First-principles data

- ZnAlON [Pca2₁]: r2SCAN shifted to the HSE06 gap theoretical E_onset − E_g 0.04 eV, direct optical absorption onset E_onset at 10 μm⁻¹ 3.98 eV, direct absorption coefficient at 589 nm 0.00 per μm, η_max of an ideal 0.5 μm thick solar cell (direct transitions only) 7.5 %
- intermetallic TiNi₆Zn₃ [P2₁/m]: r2SCAN shortest Ti–Ni distance 2.43 angstrom, shortest Ni–Zn distance 2.44 angstrom, shortest Ni–Ni bond length 2.48 angstrom
- Cu₈GeS₆ [Pmn2₁]: r2SCAN K/μ 2.87, longitudinal elastic wave velocity (v_l) 4.35 km/s, speed of sound (transverse waves) 2.12 km/s, Debye sound velocity v_D 2.38 km/s, T_D 282 K, minimum lattice thermal conductivity 0.76 W m⁻¹ K⁻¹
- lanthanum yttrium aluminum oxide LaY₃Al₄O₁₂ [R32]: r2SCAN formation energy from the elements -3.6 eV/atom
- thallium silver chromium chloride TlAg₂CrCl₈ [P2/m]: r2SCAN+U+rVV10 splitting between the top valence band and the next same-spin band 0.02 eV
- magnesium manganese aluminum germanide MgMn₂AlGe₂ [P4mm]: r2SCAN mean Bader charge on magnesium atoms 1.59 e, mean Bader charge on manganese atoms 0.25 e, mean Bader charge on aluminum atoms 1.17 e, mean Bader charge on germanium atoms -1.62 e
- Fr₂LiSbBr₆ [Fm3̄m]: r2SCAN+rVV10 formation energy from the elements -1.5 eV/atom
- titanium chromium aluminum carbide TiCr₃Al₂C₂ [P3m1]: r2SCAN elastic stiffness constant C11 322 GPa, elastic stiffness constant C12 60.0 GPa, elastic stiffness constant C13 74.4 GPa, elastic stiffness constant C33 322 GPa, elastic stiffness constant C44 132 GPa, elastic stiffness constant C14 -4.5 GPa
- intermetallic TbNi₄Au [F4̄3m]: r2SCAN shortest Ni–Ni bond length 2.43 angstrom, shortest Ni–Au distance 2.87 angstrom, shortest Tb–Ni distance 2.87 angstrom
- gold indium antimonide Au₂InSb [R3̄m]: r2SCAN average interband dielectric loss factor ε″ over the 800–2500 nm band 48
- intermetallic MgPd₂Pt₅ [I4/mmm]: r2SCAN (remark: metallic, and in good metals electrons carry most of the heat) K/μ 2.78, longitudinal elastic wave velocity (v_l) 4.38 km/s, speed of sound (transverse waves) 2.16 km/s, Debye sound velocity v_D 2.43 km/s, T_D 292 K, minimum lattice thermal conductivity 0.79 W m⁻¹ K⁻¹
- bismuth platinum oxide Bi₂PtO₄ [P4/ncc]: HSE06 theoretical E_g^dir 0.77 eV, theoretical E_g^SOC 0.23 eV, theoretical spin-orbit-corrected direct band-gap energy 0.43 eV
- scandium palladium germanide Sc₄PdGe₃ [Pmm2]: r2SCAN Ge 4p orbital occupancy per atom 3.2, occupied Ge 4p band centre relative to E_F -2.83 eV
- ErFe4B [P6/mmm]: r2SCAN shortest Fe–B distance 2.10 angstrom, shortest Fe–Fe bond length 2.48 angstrom, shortest Er–B distance 2.91 angstrom, shortest Er–Fe distance 2.91 angstrom
- Lu6UO12 [R-3]: r2SCAN shortest U–O distance 2.08 angstrom, shortest Lu–O distance 2.17 angstrom
- Li₂NiP₄O₁₂ [Cc]: r2SCAN+U Ni 3d orbital occupancy per atom 8.2, centroid of the occupied Ni 3d PDOS (E_VBM = 0) -1.71 eV, P 3p orbital occupancy per atom 1.1, centroid of the occupied P 3p PDOS (E_VBM = 0) -5.84 eV, O 2p orbital occupancy per atom 5.1, centroid of the occupied O 2p PDOS (E_VBM = 0) -3.03 eV
- thallium gallium bromide Tl₄GaBr₅ [I4/mmm]: r2SCAN+rVV10 mean atomic volume 35 A^3/atom
- La2Pd5Pt5 [Pmmm]: r2SCAN formation energy from the elements -0.7 eV/atom
- RbSiH [P2₁/m]: HSE06 theoretical E_g^dir 1.43 eV, theoretical E_g^SOC 1.32 eV
- yttrium aluminum germanide Y₂AlGe₂ [P4/mbm]: r2SCAN optical reflectivity R at 450 nm 55 %, optical reflectivity R at 550 nm 55 %, optical reflectivity R at 633 nm 54 %, optical reflectivity R at 650 nm 54 %
- Sr₂CoAsN [P4/mmm]: r2SCAN ⟨V_Bader⟩(Sr) 18.6 Å3, ⟨V_Bader⟩(Co) 18.2 Å3, ⟨V_Bader⟩(As) 36.2 Å3, ⟨V_Bader⟩(N) 15.2 Å3
- intermetallic Ca₂NiCu₄Ga₃ [P4̄m2]: r2SCAN Ca-3d N(E_F) per eV per Ca atom 0.35, Ni-3d N(E_F) per eV per Ni atom 0.77, Cu-3d N(E_F) per eV per Cu atom 0.12, Ga-4s N(E_F) per eV per Ga atom 0.062, Ga-4p N(E_F) per eV per Ga atom 0.65
- calcium iridium germanide CaIr₃Ge₂ [P6/mmm]: r2SCAN DOS at the Fermi level 0.40 per eV per atom
- potassium chromium tin bromide K₂CrSnBr₆ [P2₁/c]: r2SCAN+U+rVV10 theoretical energy gap 0.3 eV
- intermetallic Ti₄VCo₃ [Pmmm]: r2SCAN DOS at the Fermi level 0.67 per eV per atom
- francium neptunium fluoride Fr₂NpF₆ [P3̄m1]: r2SCAN+U mean atomic volume 22 A^3/atom
- thallium erbium selenide TlErSe₂ [R3̄m]: HSE06 (remark: 4f levels left out) theoretical E_g^dir 2.54 eV, theoretical E_g^SOC 1.50 eV, theoretical spin-orbit-corrected direct band-gap energy 2.38 eV
- CoRh5S8 [F-43m]: r2SCAN shear modulus 49.8 GPa, Young's modulus of elasticity 130 GPa, Poisson ratio 0.30, theoretical density 5.80 g/cm3, bulk modulus 110 GPa, elastic anisotropy (universal index) 0.01
- niobium aluminum arsenide Nb₅AlAs₂ [I4/mcm]: r2SCAN bulk elastic modulus 186 GPa
- Y2Ag3 [Fdd2]: r2SCAN imaginary part of the dielectric constant due to interband transitions at 3 eV 4.2, imaginary part of the dielectric constant due to interband transitions at 5 eV 5.6
- potassium manganese aluminum oxide KMn₃AlO₈ [Cm]: r2SCAN+U largest on-site spin moment (sphere-integrated) 2.59 Bohr magnetons
- VP4O12 [P21]: r2SCAN+U density of states effective mass for electrons 9.7 m_e, conduction-band effective DOS at room temperature 7.6e+20 cm⁻³, separation between the lowest conduction band and the next one of the same spin 0.00 eV, E_CBM(opposite spin) − E_CBM 0.79 eV, hole effective mass 5.2 m_e, m*_DOS,h 5.1 m_e